First-principles data

| Crystal | Case | Method | Bond length H-H (at the defect, 64-site cell, one k-point) [Å] |
|---|---|---|---|
| cubic gallium antimonide | H-H pair (H_i–H_i), charge 0, C1 but nearly Cs symmetry | RPBE at r2SCAN's lattice | 0.759 |